Compound & Case & Method & Remark & Quadrupole coupling C_Q of ¹⁷O [MHz] \\
\hline
low-density a-InGaZnO$_4$ (ρ = 4.75 g/cm³) & O atom (bonded to 1 In and 2 Zn at 1.89 to 2.03 Å), pristine, quenched model 7 & r2SCAN with semicore states & such values missed their lab check; a learned potential made the glass & 5.51 \\